First-principles data

Task: estimate the DFT-HSE06 result for a Zr atom (bonded to 5 O at 2.05 to 2.14 Å; 2.5 Å from the defect's centre; 0.9 Å into the amorphous ZrO2 from the interface) at an O vacancy (charge -1; spin moment 1 μB; 1.9 Å into the amorphous ZrO2 from the interface) in a stack of amorphous ZrO2 on an amorphous Al2O3 substrate (remark: one small model of the interface).
Answer: ground-state IAO charge of Zr 1.20 e